DFT results

r²SCAN run on Pb3SiO5 in P21 finished: bulk modulus = 34 GPa
r²SCAN run on Ti3PdO in I4/mcm finished: bulk modulus = 175 GPa
r²SCAN run on Hf3ZnO in Cmcm finished: bulk modulus = 161 GPa
r²SCAN run on CsAgCO3 in Ibca finished: bulk modulus = 28 GPa
r²SCAN run on Li17IrTa18O36 in P-3m1 finished: bulk modulus = 171 GPa
r²SCAN run on K2In4O7 in P-31m finished: bulk modulus = 95 GPa
r²SCAN run on Rh2HfGa in I4/mmm finished: bulk modulus = 206 GPa
r²SCAN+rVV10 run on inverse perovskite Sc3AlN finished: bulk modulus = 118 GPa
r²SCAN run on LaMnSbO6 in P312 finished: bulk modulus = 152 GPa
r²SCAN+rVV10 run on La4BiTe3 in I4/mmm finished: bulk modulus = 59 GPa
r²SCAN+rVV10 run on Mg3In2Se6 in R-3m finished: bulk modulus = 40 GPa
r²SCAN run on Sc5AsSe5 in C2/m finished: bulk modulus = 75 GPa
r²SCAN+rVV10 run on Pb3GeO5 in P21 finished: bulk modulus = 39 GPa
r²SCAN+U run on Pb5HfTi4O15 in Cm finished: bulk modulus = 83 GPa
r²SCAN run on CuPdS2 in Pmna finished: bulk modulus = 96 GPa
r²SCAN run on Hf5Sn2 in Cmcm finished: bulk modulus = 112 GPa